DFT results

According to r2SCAN, Al2Ba2Te5 (space group C2/c) has a formation energy of -1.26 eV per atom.
According to r2SCAN, AlNi2W (space group P-1) has a formation energy of -0.31 eV per atom.
At the r2SCAN level, C3Hf4N2Ta2 (space group R-3m) shows a formation energy of -1.32 eV per atom.
At the r²SCAN+rVV10 level, NbPdS3 (space group Immm) shows a formation energy of -0.79 eV per atom.
According to r²SCAN+U, BaFe2O6Ti (space group Cm) has a formation energy of -2.52 eV per atom.
At the r²SCAN+rVV10 level, NiMnS2 (space group Pnnm) shows a formation energy of -0.78 eV per atom.
According to r2SCAN, WRe2C2 (space group P63/mmc) has a formation energy of -0.10 eV per atom.
At the r2SCAN level, GeMg4O8Si (space group F-43m) shows a formation energy of -2.79 eV per atom.
At the r2SCAN level, GdO9Ta3 (space group P21/m) shows a formation energy of -3.29 eV per atom.
At the r²SCAN+rVV10 level, BiGeS4 (space group P2/c) shows a formation energy of -0.35 eV per atom.
At the r2SCAN level, InNZn2 (space group P1) shows a formation energy of -0.01 eV per atom.
At the r²SCAN+U level, Ni3NbO6 (space group P21/c) shows a formation energy of -1.75 eV per atom.